- CoNiAl₆ (space group R3m, #160): PBEsol net magnetic moment 0.2 μB per atom
- CaLa₃Ti₄O₁₂ (space group Pm, #6), substitutional fluorine impurity at the oxygen site (F_O) (site 7 of 8), 1 out of 24: SevenNet-0 (machine-learned potential) substitution energy 0.8 eV
- cubic perovskite BaMoO3 (space group Pm-3m), K substituting for Ba, 25% K: HSE06 density of states within about 0.4 eV of the Fermi level 0.295 states/eV per atom
- ScGa₂AlN₄ (space group Ama2, #40): MACE-MPA-0 (machine-learned potential) formation energy -1.0 eV per atom
- LaCu2GaGe (space group P4/nmm), (100) surface, 4.2 Å film: r²SCAN surface energy 1.3 J/m²
- HfNb4N5 (space group I4/m): rev-vdW-DF2 density of states within about 0.2 eV of the Fermi level 0.319 states/eV per atom
- CaPtSi (space group P2₁3, #198): SevenNet-l3i5 (machine-learned potential) shear modulus (Hill average) 8.53 GPa, Young's modulus (Hill average) 24.70 GPa, elastic constant C11 83.32 GPa, elastic constant C12 77.75 GPa, elastic constant C44 17.22 GPa, Poisson's ratio (Hill average) 0.448
- ordered Sn₀.₄Ge₀.₂Si₀.₄ (space group P1, #1): DD-r²SCANH computed widest gap near the Fermi level 0.741 eV, computed gap between filled and empty levels 0.741 eV
- YGe₂NbO₆ (010) (space group Amm2, #38), 12.4 Å thick: r²SCAN computed band gap 3.2 eV
- Ta₂Co (space group I4/mcm, #140), substitutional molybdenum impurity at the cobalt site (Mo_Co), 1 out of 8: AM05 density of states within about 0.4 eV of the Fermi level 1.004 states/eV per atom
- NiCuZnAl (space group P4mm, #99), substitutional tin impurity at the aluminum site (Sn_Al), 1 out of 8: r²SCAN density of states within about 0.4 eV of the Fermi level 0.337 states/eV per atom
- Pd₃Ni₃Ge₂Si (101̄0) (space group P6̄2m, #189), 5.4 Å thick: PBEsol density of states within about 0.2 eV of the Fermi level 0.513 states/eV per atom
- In₄GaPAs₄ (010) (space group Cm, #8), 8.4 Å thick: HLE16 computed smallest direct gap 1.493 eV
- TaW2Mo3 (space group P4/mmm), neutral W-on-Ta antisite, 24-atom cell, from the pure elements: SG4 (remark: doubtful: it includes the strain energy of another functional's geometry) formation energy 0.5 eV
- Zr₅Sb₄ (space group P6₃/mcm, #193), substitutional phosphorus impurity at the antimony site (P_Sb) (8-fold site), 1 out of 16: PBEsol substitution energy -1.9 eV
- RbAgS₃, film, in (001) orientation,, thickness ≈ 10 Å, indices referred to the ordered cell, O substituted for the outermost S: PBEsol ionization potential 4.1 eV